Calculated properties

tetragonal ZrGaAl<sub>2</sub> [I4/mmm] (pressurized to 20 GPa) was studied in DFT (LDA), where its density of states N(E) averaged over approximately E<sub>F</sub> ± 0.2 eV equals 0.286 states/eV per atom and its mean Fermi speed equals 6.810 10⁵ m/s.
Al3In2NAs4 [Imm2] was studied in hybrid DFT (HSE06), where its enthalpy of mixing ΔH<sub>mix</sub> from the Imm2 end members In<sub>5</sub>NAs<sub>4</sub> and Al<sub>5</sub>NAs<sub>4</sub> equals 60.78 meV/atom.
Within DFT-PBEsol, Pt7Ag [Fm-3m] is found to have a density of states N(E) averaged over approximately E<sub>F</sub> ± 0.2 eV of 1.242 states/eV per atom, a Voigt–Reuss–Hill shear modulus of 81.39 GPa, a polycrystalline Young's modulus (Hill) of 221.6 GPa, an elastic tensor component C<sub>11</sub> of 343.9 GPa, an elastic tensor component C<sub>12</sub> of 227.1 GPa and an elastic tensor component C<sub>44</sub> of 101.7 GPa.
Within DFT-PBEsol, tetragonal LaTi<sub>2</sub>Si<sub>2</sub>C [P4/mmm] (lattice fixed to that of LaV<sub>2</sub>Si<sub>2</sub>C) is found to have a density of states N(E) averaged over approximately E<sub>F</sub> ± 0.2 eV of 0.405 states/eV per atom.
Within ωB97X, rhombohedral BaLaNO [R3m] is found to have a mean atomic volume of 20.4 Å3/atom.
rhombohedral CaNiCu<sub>2</sub> [R3m] was studied in DFT-PBEsol (remark: without LO-TO splitting), where its highest phonon wavenumber at q = 0 (without LO–TO splitting) equals 273 cm-1.
Within PET-MAD-S 1.6 (machine-learned potential), orthorhombic Zn<sub>4</sub>SSe<sub>2</sub>Te [Pmm2] (shear strain of +3.6% between the [100] and [010] directions) is found to have an elastic strain energy of 1.818 meV/atom and a σ<sub>shear</sub> of 0.699 GPa.
Within PET-OMat-S (machine-learned potential), orthorhombic Ta<sub>3</sub>P<sub>5</sub> [Cmcm] (remark: doubtful: this method may have relaxed the cell to another structure than the given one) is found to have a mean atomic volume of 19.1 Å3/atom.